Computed values

formula	space group	system	theory	remark	effective mass of electrons [m0]
C20H8Br2Mn2O8S2	P-1	-	DFT-LDA	-	3.21
cubic cesium silver rhodium chloride Cs2AgRhCl6	Fm-3m	keeping the Rb2AgRhCl6 lattice	SCAN	-	0.44
monoclinic AuKTeSe2	C2/c	-	OFR2	-	0.38
Hg3Bi2S2Cl8	C2/m	-	r2SCAN+D3(BJ)	-	1.43
Ca2ScTaO6	P4/mmm	-	GGA-PBEsol	doubtful	0.42
C2N2	Pbca	at 0.5 GPa	rev-vdW-DF2	-	2.18
C4H9PO4S	Pc	+2% uniaxial strain along [001]	r2SCAN+D3(BJ)	doubtful	3.52
hexagonal yttrium sesquioxide	P-3m1	uniaxial [1-100] strain of -2.4%	mBJ	-	0.91